Simulation summary

When Ag2 Pt3 Se6 Ti1 (No. 164) is calculated with HSE06 (remark: without spin-orbit coupling), the calculated bandgap energy is 0.1 eV.
When Al1 N4 Na1 Si2 (No. 7) is calculated with HSE06, the calculated bandgap energy is 4.8 eV.
When Ti16Sn3TeO40 (P1) is calculated with r²SCANh, the calculated bandgap energy is 2.3 eV.
We ran r2SCAN on Ag1 Bi16 Lu15 O48 (No. 1) and found that its calculated bandgap energy is 1.0 eV.
When In4SbAsP2 (I-4) is calculated with HSE06, the calculated bandgap energy is 0.8 eV.
We ran HSE06 on Ag2HgSiO4 (Fmm2) and found that its calculated bandgap energy is 1.1 eV.
When pyrochlore calcium pyrotantalate is calculated with PBE0, the calculated bandgap energy is 4.6 eV.
When Cs2 Mg2 Se1 Si1 (No. 51) is calculated with HSE06, the calculated bandgap energy is 1.1 eV.
When BeAl2O4 (Pnma) is measured, the band gap is 9.0 eV (approximate value). We ran DD-RSH-CAM on BeAl2O4 (R-3) and found that its calculated bandgap energy is 9.1 eV.
When B4 Bi1 Lu2 O12 Sc1 (No. 1) is calculated with HSE06, the calculated bandgap energy is 5.4 eV.
We ran HSE06 on Na1 Se2 Si1 (No. 2) and found that its calculated bandgap energy is 2.5 eV.
We ran HSE06 on Cr1 Gd2 O8 Si1 (No. 119) and found that its calculated bandgap energy is 2.3 eV.